Calculated properties

According to HSE06 hybrid DFT, polar orthorhombic (Pca21) HfO2 with Ba on 6.25% of the cation sites and W on 6.25% of the cation sites (unstressed, one Hf28Ba2W2O64 special quasi-random structure, single-domain, long axis labelled 1, positive 3 along the polarization relative to the fluorite parent phase) (remark: not checked against measurements) has an effective thin-film piezoelectric constant d33,f, clamped in plane, along c of -7.29 pm/V.